Formula  Space group  Case  Method  Remark  E<sub>f</sub> [eV]
GaNbZr  #129  point defect Nb<sub>Zr</sub> (q = 0), relative to the pure elements, supercell of 24 atoms  vdW-DF3-opt2  doubtful: it includes the strain energy of another functional's geometry  0.7
Al<sub>2</sub>AsGa<sub>2</sub>Sb<sub>3</sub>  #25  point defect V<sub>Al</sub> (q = 0), relative to the pure elements, supercell of 32 atoms  PET-OMat-S (machine-learned potential)  -  2.4
Sc2IrO6  P42/mnm  neutral Sc-on-Ir antisite, 36-atom cell, from the pure elements  HSE06  doubtful: it includes the strain energy of another functional's geometry  -4.8
Cs4Rb2SbBi  P-6m2  neutral Sb vacancy, 32-atom cell, from the pure elements  LDA  doubtful: it includes the strain energy of another functional's geometry  2.2
P<sub>3</sub>Tc<sub>2</sub>  #12  point defect V<sub>P</sub> (q = 0) (site 3 of 3), 30-atom supercell, P-rich conditions  PBEsol  -  2.1
martensitic Co<sub>2</sub>NbSn  -  point defect V<sub>Sn</sub> (q = 0) (14-fold site), relative to the pure elements, supercell of 32 atoms  HSE06  doubtful: it includes the strain energy of another functional's geometry  2.7
Cd3Ga2HfO8  Cm  neutral Hf-on-Cd antisite (site 3 of 3), 28-atom cell, from the pure elements  r2SCAN  -  -4.1
TiWAl6  C2/m  neutral N interstitial, 24-atom cell, from the pure elements  LAK  doubtful: it includes the strain energy of another functional's geometry  0.5